Computed values

Compound	Symmetry	Method	Remark	Electronic part of the thermal conductivity at 300 K derived from the electrical resistivity via the W–F law [W/m-K]	Mean sound velocity (Debye average) [km/s]	Fastest elastic wave speed in any crystal direction [km/s]	Minimum acoustic velocity v_min over all propagation directions [km/s]	Polycrystalline acoustic impedance [MRayl]	κ_min (Cahill, 300 K) [W/m-K]
YPd	Pnma	DFT (r2SCAN)	metallic, and in good metals electrons carry most of the heat	27.00	2.18	4.47	1.60	30.3	0.54